Simulation summary

## Zn2NCl (Ima2)
the Wannier-Mott model (on r2SCAN's masses and permittivity) results
Wannier-Mott exciton radius: 11.9 Å
E_b (Wannier-Mott): 0.138 eV

## Cu2SiS3 (Cmc21)
the Wannier-Mott model (on r2SCAN's masses and permittivity) results
Wannier-Mott exciton radius: 11.2 Å
E_b (Wannier-Mott): 0.085 eV

## LiSbSe2 (Fdd2)
the Wannier-Mott model (on r2SCAN's masses and permittivity) results
Wannier-Mott exciton radius: 80.3 Å
E_b (Wannier-Mott): 0.006 eV

## KBaInAs2 (Ima2)
the Wannier-Mott model (on r2SCAN's masses and permittivity) results
Wannier-Mott exciton radius: 8.3 Å
E_b (Wannier-Mott): 0.118 eV

## 1T-SnSe2 (P-3m1)
the Wannier-Mott model (on r2SCAN's masses and permittivity) results
Wannier-Mott exciton radius: 12.9 Å
E_b (Wannier-Mott): 0.061 eV

## hexagonal Li3P
the Wannier-Mott model (on r2SCAN's masses and permittivity) results
Wannier-Mott exciton radius: 9.6 Å
E_b (Wannier-Mott): 0.123 eV

## CdZnS2 (I-42d)
the Wannier-Mott model (on r2SCAN's masses and permittivity) results
Wannier-Mott exciton radius: 24.5 Å
E_b (Wannier-Mott): 0.054 eV

## HgBr2 (Cmc21)
the Wannier-Mott model (on r2SCAN's masses and permittivity) results
Wannier-Mott exciton radius: 5.6 Å
E_b (Wannier-Mott): 0.315 eV